B grain-boundary diffusion in bcc W, Σ9 (221)/[1-10] symmetric tilt boundary | RPBE (remark: the same calculation in r2SCAN missed its lab check) | energy barrier for interstitial boron migration parallel to [1-10]: 1.11 eV | energy barrier for interstitial boron migration parallel to [11-4]: 2.12 eV